Calculated properties

crystal of SnSe grown at anion share 1 and a temperature of 300 °C, with sodium doping of 10^16.3 per cm³ by VASP (PBEsol) (remark: in holes, at the solubility limit) → log10 of the doping limit in cm⁻³ 20.32
4H-SiC, doped with 10^19.6 cm⁻³ Al and 10^19.8 cm⁻³ Ge, grown at 1525 °C with anion share 1 by VASP (PBEsol) (remark: in holes, at the solubility limit) → log10 of the doping limit in cm⁻³ 19.46